Compound & Space group & Case & Method & Mean nearest-neighbour distance [angstrom] & z$_{max}$ − z$_{min}$ of the slab's atomic positions [angstrom] & Separation of the closest pair of atoms [angstrom] \\
\hline
L12 Pt$_{3}$V (111) surface & - & 4.5 Å thin film & DFT (PBE) & 2.549 & 2.387 & 2.549 \\
CaSrSTe (11-20) surface & R3m & 8.8 Å thin film & DFT (PBE) & 2.860 & 7.249 & 2.737 \\